First-principles data

Calculations on the (100) surface of tetragonal PdBi2 (film thickness 5.0 Å) with r²SCAN yield a density of states within about 0.2 eV of the Fermi level of 0.526 states/eV per atom.

Calculations on the (11-20) surface of Y2C electride (R-3m, #166) (film thickness 10.7 Å) with GGA-PBEsol yield a density of states within about 0.2 eV of the Fermi level of 0.826 states/eV per atom.

Calculations on the (001) surface of Mo3W4 (I4/mmm, #139) (film thickness 11.0 Å) with r2SCAN+SOC (remark: doubtful) yield a density of states within about 0.2 eV of the Fermi level of 0.808 states/eV per atom.

With LDA, we obtain for the (100) surface of PbAu2Ca2 (P4/mbm, #127) (film thickness 11.9 Å) (remark: doubtful) a density of states within about 0.2 eV of the Fermi level of 0.464 states/eV per atom.

Calculations on PdPtGe2 (P21/m, #11) with PW91 yield a density of states within about 0.2 eV of the Fermi level of 0.260 states/eV per atom.

Calculations on the (010) surface of orthorhombic PtSi (Pnma) (3.6 Å film) with GGA-PBE yield a density of states within about 0.2 eV of the Fermi level of 0.609 states/eV per atom.

Calculations on the (110) surface of δ-TiH2 (Fm-3m) (7.8 Å film) with r²SCAN yield a density of states within about 0.2 eV of the Fermi level of 0.453 states/eV per atom.

With GGA-PBEsol, we obtain for a film with its surfaces parallel to the (100) planes of WNbO4 (thickness ≈ 10 Å, indexed as {110} in the underlying tetragonal cell, Se substituted for the outermost O) a density of states within about 0.2 eV of the Fermi level of 0.512 states/eV per atom.